Calculated properties

1. molybdite (molybdenum trioxide), substitutional bromine impurity at the oxygen site (BrO), on the 4c site with 1 Mo neighbours at a mean 1.67 Å: r2SCAN+rVV10 QTAIM charge of the Br atom with the defect in the +1 charge state -0.15 e
2. CaF2 (calcium fluoride) (Fm-3m, #225), substitutional bromine impurity at the fluorine site (BrF): r2SCAN QTAIM charge of the Br atom with the defect in the +2 charge state 0.47 e, QTAIM charge of the Br atom with the defect in the +1 charge state -0.13 e, QTAIM charge of the Br atom with the defect in the 0 charge state -0.68 e, QTAIM charge of the Br atom with the defect in the -1 charge state -0.70 e